At the DFT (PBE) level, cubic CuZr in Pm-3m shows a ΔHf of -0.11 eV atom⁻¹. At the PBE+D3(BJ) level, InBP2 in R3 shows a ΔHf of 0.24 eV atom⁻¹.